wurtzite aluminum nitride (P6₃mc), substitutional Ir on the Al site, charge +1, spin 1/2, about C1 symmetry, nucleus: Ir with 4 N at 1.97 to 2.06 Å, part of the defect and with the most spin | DD-PBE0 on HSE06 geometries (remark: transition-metal guests' couplings missed their lab check; much of the isotropic part may be the PAW potential's error; the PAW potential made test molecules' isotropic parts too large; the orbital term is left out, and may be large; the isotropic part lacks core polarization) | A_iso(¹⁹³Ir): -63.7 MHz